Calculated properties

LDA on r²SCAN+rVV10 geometries run on Pbcn ZrO2 (111) slab in vacuum (5 cation layers), H2O adsorbed on both surfaces at 4 per 48 Å² each, indexed to lattice parameters 5.0, 5.6 and 5.2 Å (remark: not checked against measurements) finished: ΔE_bulk of the parent phase relative to the m-phase (P21/c) = 198.1 meV per cation
LDA on r²SCAN+rVV10 geometries run on free-standing HfO2 slab (parent phase: polar orthorhombic Pca21, orientation: (101), cation layers: 4), polar c axis, 1 O²⁻ moved from the negative face to the positive face per 1×2 surface supercell of 73 Å² (remark: not checked against measurements) finished: ΔE_bulk of the parent phase relative to the m-phase (P21/c) = 48.6 meV per cation
PBEsol on r²SCAN+rVV10 geometries run on free-standing Hf0.5Zr0.5O2 slab (parent phase: polar orthorhombic Pca21, orientation: (101), cation layers: 8), polar axis c, Hf and Zr in alternate planes, with 1 × (O²⁻ added on the positive face and O²⁻ taken off on the negative face) per 37 Å² cell (remark: not checked against measurements) finished: ΔE_bulk of the parent phase relative to the m-phase (P21/c) = 55.2 meV per cation